Calculated properties

ordered Ge₁.₅Si₁.₅N₄ in Pm, +2.25% biaxial strain in the (001) plane, other dimensions held by HSE06@PBE => computed band gap 4.25 eV
GeSi3 in P3m1, at 0.5 GPa by B3LYP => computed band gap 1.67 eV
MnFeBr4, sheet, +4% uniaxial strain in its plane, at right angles to a shortest lattice vector, other dimensions held by PBEsol => computed band gap 0.00 eV
ordered Ba₀.₅Ca₀.₅TiO₃ in P4/mmm by PBE => computed band gap 1.92 eV
FeCrO₄, atomically thin sheet, +3% uniaxial strain in its plane, at right angles to a shortest lattice vector, other dimensions held by PBEsol => computed band gap 0.00 eV
ordered In₀.₅Al₀.₁₂₅Ga₀.₃₇₅P₀.₇₅As₀.₂₅ in Pm, -2.4% biaxial strain in the (001) plane, other dimensions held by HSE06@PBE => computed band gap 0.99 eV
ordered In₀.₅GaAl₀.₅O₃ in R3, -1.5% uniaxial strain along [1-100] by HSE06@PBE => computed band gap 4.64 eV
Ti2Pt3Se10 in P-3m1 by r²SCAN+rVV10 => computed band gap 0.00 eV
Cs₂AgAuCl₆ in Fm3̄m by PBEsol+D3(BJ) => computed band gap 0.00 eV
V3Mn3Sn2 in P-6m2, -0.8% biaxial strain in the (0001) plane by SCAN => computed band gap 0.00 eV
ordered Cd₀.₂₅Zn₀.₇₅S₀.₇₅Se₀.₂₅ in Pm by HSE06@PBE => computed band gap 2.71 eV
SiSbAsO₇ in P6₃ by PBEsol => computed band gap 2.13 eV